Calculated properties

* MgZn3Te4 (space group P3m1), (11-20) surface, 6.5 Å film: GAM (remark: doubtful: it includes the strain energy of another functional's geometry) γ_surf 0.2 J/m²
* Hf2TiNi2 (space group Immm): DFT (PBEsol) (remark: without LO-TO splitting) highest Γ-point phonon frequency 273 cm^-1